r2SCAN+rVV10 gives the reaction Si-H + HBr → Si-Br + H2 of one molecule with one Si-H bond in amorphous SiCN:H with a hydrogen content of 39 at.% (simulation cell Si36N22C28H54) (at one 1.5 Å bond picked as typical, with the attacked Si bonded to 1 H, 1 N and 2 C, and the leaving H to 1 Si, at the transition state) (remark: the glass is a bond-switching model) an imaginary frequency ωi of the unstable mode in an otherwise rigid glass of 129 cm⁻¹, a separation between the Si under attack and the departing H of 2.79 Å, a Si–Br distance (attacked atom to the molecule's Br) of 4.54 Å, a d(Br_molecule–H_transferred) of 2.50 Å and a leaving-H to transferred-H distance of 0.76 Å.